## sodium tin arsenide Na2SnAs2 (Cmc2_1, #36)
HSE06 results
calculated Eg: 0.4 eV

## sodium palladium arsenide Na8Pd3As (R-3m, #166)
r2SCAN results
calculated Eg: 0.0 eV

## NaLi(BF4)2 (P-4, #81)
r²SCAN+rVV10 results
calculated Eg: 8.5 eV

## calcium cadmium antimonide CaCd2Sb2 (P-3m1, #164)
HSE06 with spin-orbit coupling results
calculated Eg: 0.6 eV

## CuSi2P3 (Imm2, #44)
HSE06 results
calculated Eg: 0.3 eV

## potassium lutetium scandium sulfide K2LuScS4 (P2/m, #10)
HSE06 results
calculated Eg: 3.0 eV

## cesium gold hydride CsAuH4 (I4/mcm, #140)
r²SCAN+rVV10 results
calculated Eg: 4.4 eV

## Fe3Pd2Zn intermetallic (P-3m1, #164)
PBE results
calculated Eg: 0.0 eV

## lithium barium phosphide LiBaP (P6_3/mmc, #194)
HSE06 results
calculated Eg: 1.7 eV

## Ca3GeTe4 (R3m)
HSE06 results
calculated Eg: 1.5 eV

## Li2Tm3PS4 (R3m, #160)
HSE06 results
remark: 4f levels left out
calculated Eg: 1.6 eV

## Ag2InAlTe4 (I-4)
an optimally tuned hybrid with spin-orbit coupling results
calculated Eg: 1.6 eV